{"compound": "AlCl3I(a) → AlCl3(a) + I(a) on the Al-terminated (001) face of θ-CuAl2", "method": "optB88-vdW//rev-vdW-DF2", "remark": "the same calculation in rev-vdW-DF2 missed its lab check", "reaction barrier measured from the adsorbed reactant [eV]": 0.01}
{"compound": "the reaction AlH(CH3)2* → Al(CH3)2* + H* on Al/Co-terminated CoAl(110)", "method": "RPBE//rev-vdW-DF2", "remark": "it probably has a faster way to split", "reaction barrier measured from the adsorbed reactant [eV]": 0.02, "E_a,app (from the gas-phase reactant) [eV]": -1.80}
{"compound": "AlH–N(CH3)3 bond cleavage in adsorbed AlH(N(CH3)3), leaving AlH* and N(CH3)3*, on the Al/Rh-terminated (110) surface of RhAl", "method": "optB88-vdW//rev-vdW-DF2", "remark": "the same calculation in rev-vdW-DF2 missed its lab check; further bonds break past the saddle", "reaction barrier measured from the adsorbed reactant [eV]": 1.14}
{"compound": "decomposition of adsorbed SiOC(CF3)(CHC(CF3)(O)) to adsorbed hexafluoroacetylacetonate and an adsorbed silicon atom on Rh(111)", "system": "hfac: hexafluoroacetylacetonate", "method": "r2SCAN+rVV10//rev-vdW-DF2", "remark": "the same calculation in rev-vdW-DF2 missed its lab check; the slab's lower magnetic state isn't used", "reaction barrier measured from the adsorbed reactant [eV]": 0.80}
{"compound": "decomposition SiHI* → SiH* + I* over Si-terminated PtSi(011), indexed with b < a < c", "method": "r2SCAN+rVV10//rev-vdW-DF2", "remark": "the same calculation in rev-vdW-DF2 missed its lab check", "reaction barrier measured from the adsorbed reactant [eV]": 0.09}
{"compound": "the reaction Ru(chd)(CO)3* → Ru(cyclo[CH2CHCHCHCHCH])(CO)3* + H* on Ru(0001)", "system": "chd: 1,3-cyclohexadiene", "method": "rev-vdW-DF2", "remark": "this method missed its lab check", "reaction barrier measured from the adsorbed reactant [eV]": 0.54, "E_a,app (from the gas-phase reactant) [eV]": -3.19}
{"compound": "the reaction Mo(PhEt)2* → Mo(cyclo[C(CHCH3)CHCHCHCHCH])(PhEt)* + H* on Mo(110) precovered with 1.1 PhEt per nm²", "system": "1.75 nm² cell, PhEt: ethylbenzene", "method": "r2SCAN+rVV10//rev-vdW-DF2", "remark": "the same calculation in rev-vdW-DF2 missed its lab check on clean surfaces' barriers", "reaction barrier measured from the adsorbed reactant [eV]": 0.22, "coverage-induced shift of the transition-state energy from its clean-surface value, both relative to the gas phase [eV]": 0.29}
{"compound": "SiH3F* dissociation to SiH3* + F* over the Ru/Si-terminated CsCl-type RuSi(110) slab", "method": "optB88-vdW//rev-vdW-DF2", "remark": "the same calculation in rev-vdW-DF2 missed its lab check; it probably has a faster way to split", "reaction barrier measured from the adsorbed reactant [eV]": 0.99, "E_a,app (from the gas-phase reactant) [eV]": -0.49}
{"compound": "loss of one H atom from adsorbed CH3CHOH to the Ir(111) surface, leaving CH3CHO* and H*", "method": "r2SCAN+rVV10//rev-vdW-DF2", "remark": "the same calculation in rev-vdW-DF2 missed its lab check", "reaction barrier measured from the adsorbed reactant [eV]": 0.77}
{"compound": "the reaction SiClN(CH3)2* → N(CH3)2* + SiCl* on Si-terminated hexagonal MoSi2(10-11)", "method": "rev-vdW-DF2", "remark": "this method missed its lab check; the surface itself rearranges", "reaction barrier measured from the adsorbed reactant [eV]": 0.47}
{"compound": "the reaction AlF* → Al* + F* on Al-terminated Al3Ta(110)", "method": "rev-vdW-DF2", "remark": "this method missed its lab check", "reaction barrier measured from the adsorbed reactant [eV]": 0.05, "E_a,app (from the gas-phase reactant) [eV]": -1.22}
{"compound": "the reaction SiI3CH3* → SiI2CH3* + I* on Si-terminated ZrSi2(021) (axes c < a < b)", "method": "RPBE//rev-vdW-DF2", "remark": "the reactant is unbound in this method, so this means little; the top lies below the separated reactants or products", "reaction barrier measured from the adsorbed reactant [eV]": -0.03}
{"compound": "elementary step SiBr2Cl* + * → SiBr2* + Cl* on Mo3Si(110) with Si termination", "method": "RPBE//rev-vdW-DF2", "reaction barrier measured from the adsorbed reactant [eV]": 0.44}
{"compound": "CH3CH2CH2* dissociation to CH3CH2CH* and H* on NiSi(010) with mixed Ni/Si termination (indexed with b < a < c)", "method": "RPBE//rev-vdW-DF2", "reaction barrier measured from the adsorbed reactant [eV]": 1.38}
{"compound": "elementary step AlClI2* + * → AlI2* + Cl* on Al3Ti(110) with Al termination", "method": "optB88-vdW//rev-vdW-DF2", "remark": "the same calculation in rev-vdW-DF2 missed its lab check", "reaction barrier measured from the adsorbed reactant [eV]": 0.17, "E_a,app (from the gas-phase reactant) [eV]": -2.11}
{"compound": "the reaction SiClF2* → SiF2* + Cl* on Si-terminated C54-TiSi2(111)", "method": "r2SCAN+rVV10//rev-vdW-DF2", "remark": "the same calculation in rev-vdW-DF2 missed its lab check; the saddle has no imaginary mode on a rigid slab", "reaction barrier measured from the adsorbed reactant [eV]": 0.32}